First-principles data

## KCuCrSe3 (P21/m)
r2SCAN results
field gradient Vzz (K): -1.25 ×10²¹ V/m²
field gradient's asymmetry (K): 0.55
quadrupole coupling size (K): 1.83 MHz
highest NQR line (K): 0.959 MHz
field gradient Vzz (Cu): 3.65 ×10²¹ V/m²
field gradient's asymmetry (Cu): 0.74